At the ωB97M-V/SMD//B3LYP-D4 level, the aqueous cleavage of the Si-O bond of Si(CH3)2(OH)-OSi(OH)3 (a cluster model of a low-k organosilicate) by H2PO4⁻ (3 further explicit waters, etchant at 1 mol/L, associative path) (remark: this method missed its lab check; a lower path may exist) shows a gas-phase electronic term ΔE‡_gas of the Gibbs energy of activation at 25 °C of 142.4 kJ mol⁻¹, a continuum solvation contribution to the Gibbs energy of activation at 25 °C of -37.3 kJ mol⁻¹, a zero-point correction to the Gibbs free energy barrier at 25 °C of -5.5 kJ mol⁻¹, a thermal enthalpy part of the Gibbs energy barrier at 25 °C of -2.3 kJ mol⁻¹ and an entropic contribution (−TΔS‡) to the Gibbs free energy of activation at 25 °C of 5.7 kJ mol⁻¹. At the ωB97M-V/SMD//B3LYP-D4 level, water attack on cluster-modeled SiGe (Ge(SiH₃)₃-OH) with Ge-O bond rupture in aqueous solution (model with 3 extra explicit waters, reacting directly in pure water without forming an adduct) (remark: this method missed its lab check) shows a gas-phase electronic term ΔE‡_gas of the Gibbs energy of activation at 25 °C of 70.3 kJ mol⁻¹, a continuum solvation contribution to the Gibbs energy of activation at 25 °C of -5.6 kJ mol⁻¹, a zero-point correction to the Gibbs free energy barrier at 25 °C of -3.7 kJ mol⁻¹, a thermal enthalpy part of the Gibbs energy barrier at 25 °C of -2.4 kJ mol⁻¹ and an entropic contribution (−TΔS‡) to the Gibbs free energy of activation at 25 °C of 48.8 kJ mol⁻¹. According to ωB97M-V/SMD//B3LYP-D4, the aqueous cleavage of the Si-N bond of SiF3-N(CH3)SiH3 (a cluster model of SiCN) by water (3 further explicit waters, in pure water, associative path) (remark: this method missed its lab check; ωB97M-V's Si-N barriers are far below those from measured etch rates) has a gas-phase electronic term ΔE‡_gas of the Gibbs energy of activation at 25 °C of 101.5 kJ mol⁻¹, a continuum solvation contribution to the Gibbs energy of activation at 25 °C of -111.9 kJ mol⁻¹, a zero-point correction to the Gibbs free energy barrier at 25 °C of 6.1 kJ mol⁻¹, a thermal enthalpy part of the Gibbs energy barrier at 25 °C of -1.1 kJ mol⁻¹ and an entropic contribution (−TΔS‡) to the Gibbs free energy of activation at 25 °C of 46.3 kJ mol⁻¹. According to ωB97M-V/SMD//B3LYP-D4, the aqueous cleavage of the Si-O bond of Si(OH)3-OSi(OH)3 (a cluster model of SiO2) by H3PO4 (4 further explicit waters, etchant at 1 mol/L, associative path) (remark: this method missed its lab check) has a gas-phase electronic term ΔE‡_gas of the Gibbs energy of activation at 25 °C of -30.8 kJ mol⁻¹, a continuum solvation contribution to the Gibbs energy of activation at 25 °C of 35.9 kJ mol⁻¹, a zero-point correction to the Gibbs free energy barrier at 25 °C of 4.7 kJ mol⁻¹, a thermal enthalpy part of the Gibbs energy barrier at 25 °C of -7.5 kJ mol⁻¹ and an entropic contribution (−TΔS‡) to the Gibbs free energy of activation at 25 °C of 72.6 kJ mol⁻¹. At the ωB97M-V/SMD//B3LYP-D4 level, the breaking of the Ga-N bond in a cluster model of GaN, GaF₂(H₂O)-NHGa(OH)₂(H₂O), on reaction with HF₂⁻ in the aqueous phase (3 additional explicit water molecules, 1 M etchant, pathway in which the metal first binds the incoming group) (remark: this method missed its lab check; rough, as its top isn't a saddle; the metal has fewer neighbors than in many solids, so may react far more easily than its film; the metal may hold too few waters; ωB97M-V's barriers on metals are below measured ones; forms with a further bridge, which can be much lower, were left out) shows a gas-phase electronic term ΔE‡_gas of the Gibbs energy of activation at 25 °C of 66.7 kJ mol⁻¹, a continuum solvation contribution to the Gibbs energy of activation at 25 °C of 3.2 kJ mol⁻¹, a zero-point correction to the Gibbs free energy barrier at 25 °C of -10.3 kJ mol⁻¹, a thermal enthalpy part of the Gibbs energy barrier at 25 °C of 2.6 kJ mol⁻¹ and an entropic contribution (−TΔS‡) to the Gibbs free energy of activation at 25 °C of -5.8 kJ mol⁻¹. At the ωB97M-V/SMD//B3LYP-D4 level, the reaction SiF₃-SiH(SiH₃)₂ + F⁻ (Si-Si cleavage, aqueous, Si cluster model) (3 additional explicit H₂O, etchant at 1 mol L⁻¹, associative reaction path) (remark: this method missed its lab check) shows a gas-phase electronic term ΔE‡_gas of the Gibbs energy of activation at 25 °C of 53.1 kJ mol⁻¹, a continuum solvation contribution to the Gibbs energy of activation at 25 °C of -3.9 kJ mol⁻¹, a zero-point correction to the Gibbs free energy barrier at 25 °C of -0.7 kJ mol⁻¹, a thermal enthalpy part of the Gibbs energy barrier at 25 °C of -5.5 kJ mol⁻¹ and an entropic contribution (−TΔS‡) to the Gibbs free energy of activation at 25 °C of 10.8 kJ mol⁻¹. According to ωB97M-V/SMD//B3LYP-D4, the aqueous cleavage of the Si-O bond of Si(OH)2F-OSiH3 (a cluster model of SiO2) by F⁻ (1 further explicit water, etchant at 1 mol/L, associative path) (remark: this method missed its lab check; with so few waters the barrier may be far off) has a gas-phase electronic term ΔE‡_gas of the Gibbs energy of activation at 25 °C of 27.0 kJ mol⁻¹, a continuum solvation contribution to the Gibbs energy of activation at 25 °C of 37.2 kJ mol⁻¹, a zero-point correction to the Gibbs free energy barrier at 25 °C of -2.8 kJ mol⁻¹, a thermal enthalpy part of the Gibbs energy barrier at 25 °C of -3.4 kJ mol⁻¹ and an entropic contribution (−TΔS‡) to the Gibbs free energy of activation at 25 °C of 6.1 kJ mol⁻¹. At the ωB97M-V/SMD//B3LYP-D4 level, the aqueous cleavage of the Sn-O bond of Sn(OH)3-OIn(OH)2(H2O) (a cluster model of an oxide of In, Ga, Zn or Sn, such as IGZO or ITO) by water (3 extra explicit H2O, pure water, hydrolysis reaction) (remark: this method missed its lab check; the metal has fewer neighbors than in many solids, so may react far more easily than its film; the metal may hold too few waters; ωB97M-V's barriers on metals are below measured ones; forms with a further bridge, which can be much lower, were left out) shows a gas-phase electronic term ΔE‡_gas of the Gibbs energy of activation at 25 °C of 112.1 kJ mol⁻¹, a continuum solvation contribution to the Gibbs energy of activation at 25 °C of -57.8 kJ mol⁻¹, a zero-point correction to the Gibbs free energy barrier at 25 °C of -6.3 kJ mol⁻¹, a thermal enthalpy part of the Gibbs energy barrier at 25 °C of 3.3 kJ mol⁻¹ and an entropic contribution (−TΔS‡) to the Gibbs free energy of activation at 25 °C of -8.2 kJ mol⁻¹. At the ωB97M-V/SMD//B3LYP-D4 level, cleavage of the Si-Si linkage in the Si:C cluster model SiF₃-SiH₂CH₃ by aqueous HF₂⁻ (3 additional explicit H₂O, etchant at 1 mol L⁻¹, associative reaction path) (remark: this method missed its lab check) shows a gas-phase electronic term ΔE‡_gas of the Gibbs energy of activation at 25 °C of 125.0 kJ mol⁻¹, a continuum solvation contribution to the Gibbs energy of activation at 25 °C of -43.7 kJ mol⁻¹, a zero-point correction to the Gibbs free energy barrier at 25 °C of -4.0 kJ mol⁻¹, a thermal enthalpy part of the Gibbs energy barrier at 25 °C of -5.2 kJ mol⁻¹ and an entropic contribution (−TΔS‡) to the Gibbs free energy of activation at 25 °C of 14.4 kJ mol⁻¹. According to ωB97M-V/SMD//B3LYP-D4, aqueous-phase Si–C scission by F⁻ in the SiF₃-CH₂CH₂SiH₃ cluster model of SiC or SiCO (3 additional explicit H₂O, etchant at 1 mol L⁻¹, associative reaction path) (remark: this method missed its lab check) has a gas-phase electronic term ΔE‡_gas of the Gibbs energy of activation at 25 °C of 137.8 kJ mol⁻¹, a continuum solvation contribution to the Gibbs energy of activation at 25 °C of -10.3 kJ mol⁻¹, a zero-point correction to the Gibbs free energy barrier at 25 °C of -9.6 kJ mol⁻¹, a thermal enthalpy part of the Gibbs energy barrier at 25 °C of -4.6 kJ mol⁻¹ and an entropic contribution (−TΔS‡) to the Gibbs free energy of activation at 25 °C of 10.3 kJ mol⁻¹. At the ωB97M-V/SMD//B3LYP-D4 level, the wet-etch step in which HCl in water breaks the In-N bond of the InN cluster model In(OH)₂(H₂O)-NHIn(OH)₂(H₂O) (3 extra explicit H2O, [preassociated etchant] = 1 M, via initial coordination of the entering group to the metal) (remark: this method missed its lab check; the metal has fewer neighbors than in many solids, so may react far more easily than its film; the metal may hold too few waters; ωB97M-V's barriers on metals are below measured ones; forms with a further bridge, which can be much lower, were left out) shows a gas-phase electronic term ΔE‡_gas of the Gibbs energy of activation at 25 °C of 79.2 kJ mol⁻¹, a continuum solvation contribution to the Gibbs energy of activation at 25 °C of -22.2 kJ mol⁻¹, a zero-point correction to the Gibbs free energy barrier at 25 °C of -1.4 kJ mol⁻¹, a thermal enthalpy part of the Gibbs energy barrier at 25 °C of -3.6 kJ mol⁻¹ and an entropic contribution (−TΔS‡) to the Gibbs free energy of activation at 25 °C of 8.6 kJ mol⁻¹. At the ωB97M-V/SMD//B3LYP-D4 level, the HF/H₃PO₄-driven aqueous cleavage of the Si-N bond in the SiO_xN_y model cluster Si(OSiH₃)₃-NHSiH₃ (3 additional explicit water molecules, 1 M preassociated etchant, associative pathway) (remark: this method missed its lab check; ωB97M-V's Si-N barriers are far below those from measured etch rates) shows a gas-phase electronic term ΔE‡_gas of the Gibbs energy of activation at 25 °C of -20.7 kJ mol⁻¹, a continuum solvation contribution to the Gibbs energy of activation at 25 °C of -0.9 kJ mol⁻¹, a zero-point correction to the Gibbs free energy barrier at 25 °C of 11.9 kJ mol⁻¹, a thermal enthalpy part of the Gibbs energy barrier at 25 °C of -4.0 kJ mol⁻¹ and an entropic contribution (−TΔS‡) to the Gibbs free energy of activation at 25 °C of 69.5 kJ mol⁻¹. At the ωB97M-V/SMD//B3LYP-D4 level, Si–N bond cleavage by H₃PO₄ at SiF₂-NH in the SiF₂NH(SiH₂NH) ring (silicon nitride cluster model) in aqueous solution (3 additional explicit H₂O, etchant at 1 mol L⁻¹, associative reaction path) (remark: this method missed its lab check; ωB97M-V's Si-N barriers are far below those from measured etch rates) shows a gas-phase electronic term ΔE‡_gas of the Gibbs energy of activation at 25 °C of 51.0 kJ mol⁻¹, a continuum solvation contribution to the Gibbs energy of activation at 25 °C of -24.8 kJ mol⁻¹, a zero-point correction to the Gibbs free energy barrier at 25 °C of 6.9 kJ mol⁻¹, a thermal enthalpy part of the Gibbs energy barrier at 25 °C of -3.9 kJ mol⁻¹ and an entropic contribution (−TΔS‡) to the Gibbs free energy of activation at 25 °C of 8.5 kJ mol⁻¹. At the ωB97M-V/SMD//B3LYP-D4 level, the aqueous cleavage of the Si-O bond of Si(OH)2-O in the ring Si(OH)2O(SiH2O)2 (a cluster model of strained SiO2) by HO2⁻ (keeping its O-O bond) (3 additional explicit H₂O, etchant at 1 mol L⁻¹, associative reaction path) (remark: this method missed its lab check) shows a gas-phase electronic term ΔE‡_gas of the Gibbs energy of activation at 25 °C of 53.7 kJ mol⁻¹, a continuum solvation contribution to the Gibbs energy of activation at 25 °C of -4.4 kJ mol⁻¹, a zero-point correction to the Gibbs free energy barrier at 25 °C of -1.7 kJ mol⁻¹, a thermal enthalpy part of the Gibbs energy barrier at 25 °C of -1.9 kJ mol⁻¹ and an entropic contribution (−TΔS‡) to the Gibbs free energy of activation at 25 °C of 5.8 kJ mol⁻¹. At the ωB97M-V/SMD//B3LYP-D4 level, the Si-O hydrolysis step in acidic wet etching of SiGe (modeled by the SiH(GeH₃)₂-OH cluster) with aqueous H₃O⁺ (3 additional explicit H₂O, etchant at 1 mol L⁻¹, associative reaction path) (remark: this method missed its lab check; probably too high, as the hydronium must stay beside the bond) shows a gas-phase electronic term ΔE‡_gas of the Gibbs energy of activation at 25 °C of -41.0 kJ mol⁻¹, a continuum solvation contribution to the Gibbs energy of activation at 25 °C of 35.9 kJ mol⁻¹, a zero-point correction to the Gibbs free energy barrier at 25 °C of 4.2 kJ mol⁻¹, a thermal enthalpy part of the Gibbs energy barrier at 25 °C of -2.0 kJ mol⁻¹ and an entropic contribution (−TΔS‡) to the Gibbs free energy of activation at 25 °C of 57.2 kJ mol⁻¹. At the ωB97M-V/SMD//B3LYP-D4 level, the aqueous-phase attack of the H₂F₃⁻ ion that cleaves the Si–N bond of Si(NH₂)₂(OH)-NH₂ (a cluster representing silicon nitride) (3 additional explicit H₂O, etchant at 1 mol L⁻¹, associative reaction path) (remark: this method missed its lab check; ωB97M-V's Si-N barriers are far below those from measured etch rates) shows a gas-phase electronic term ΔE‡_gas of the Gibbs energy of activation at 25 °C of 3.4 kJ mol⁻¹, a continuum solvation contribution to the Gibbs energy of activation at 25 °C of 53.6 kJ mol⁻¹, a zero-point correction to the Gibbs free energy barrier at 25 °C of -24.1 kJ mol⁻¹, a thermal enthalpy part of the Gibbs energy barrier at 25 °C of 3.6 kJ mol⁻¹ and an entropic contribution (−TΔS‡) to the Gibbs free energy of activation at 25 °C of -10.1 kJ mol⁻¹.